Q: What does AM05 give for the neutral Co vacancy in CoAl2O4 spinel (relative to the pure elements, supercell of 28 atoms) (remark: doubtful: it includes the strain energy of another functional's geometry)?
A: The formation enthalpy is 1.68 eV.

Q: What does PET-OMat-S (machine-learned potential) give for a neutral Ge-on-Co antisite in B20 CoGe (space group P213) (32-atom cell, Co-rich)?
A: The formation enthalpy is 3.45 eV.